Li₂Al₂SiO₆ (C222, no. 21) by HSE06 hybrid DFT => computed smallest direct band-gap energy Eg,dir 6.45 eV
LuBi(BO₃)₂ (R3̄, no. 148) by HSE06 hybrid DFT => computed smallest direct band-gap energy Eg,dir 5.38 eV
NaPrTe₂ (R3̄m, no. 166) by r2SCAN+rVV10 (remark: 4f levels left out) => computed smallest direct band-gap energy Eg,dir 2.29 eV
Sr3B2S6 (C2/c) by HSE06 hybrid DFT => computed smallest direct band-gap energy Eg,dir 3.35 eV
La2Ti2O7 (Cmc21) by HSE06 hybrid DFT => computed smallest direct band-gap energy Eg,dir 4.62 eV [observed: La2Ti2O7 (P21): optical gap = 4.0 eV]
Sc₄Hf₃O₁₂ (P1̄, no. 2) by HSE06 hybrid DFT => computed smallest direct band-gap energy Eg,dir 6.09 eV
Ca₄AsCl₅ (C2/m, no. 12) by HSE06 hybrid DFT => computed smallest direct band-gap energy Eg,dir 2.63 eV
MgBe₂Te₃ (Cc, no. 9) by HSE06 hybrid DFT => computed smallest direct band-gap energy Eg,dir 3.13 eV
Ag₃NbS₄ (P4̄3m, no. 215) by r2SCAN+rVV10 => computed smallest direct band-gap energy Eg,dir 2.17 eV
CuAlSeS (Pmm2, no. 25) by HSE06 hybrid DFT => computed smallest direct band-gap energy Eg,dir 2.26 eV
anti-Ruddlesden-Popper Ba₄Sb₂O (I4/mmm, no. 139) by HSE06 hybrid DFT => computed smallest direct band-gap energy Eg,dir 1.16 eV
Bi₅ScO₉ (Cm, no. 8) by HSE06 hybrid DFT => computed smallest direct band-gap energy Eg,dir 2.35 eV
Sr2ZnN2 (I4/mmm) by HSE06 hybrid DFT => computed smallest direct band-gap energy Eg,dir 1.69 eV
wurtz-stannite Cu₂MgSiSe₄ by HSE06 hybrid DFT => computed smallest direct band-gap energy Eg,dir 2.11 eV, theoretical density 4.61 g/cm3, energy relative to competing phases -16 meV per atom [observed: density = 4.676 g/cm³ (orthorhombic, single crystal, calculated from X-ray cell)]
Mg₅Se₄S (Immm, no. 71) by r2SCAN+rVV10 => computed smallest direct band-gap energy Eg,dir 2.49 eV
half-Heusler ScPtSb (F4̄3m, no. 216) by HSE06 hybrid DFT => computed smallest direct band-gap energy Eg,dir 1.30 eV